First-principles data

1. tetragonal AlB2InP4 in I-42m: v2-sregTM directionally averaged hole effective mass (harmonic mean) 0.295 m_0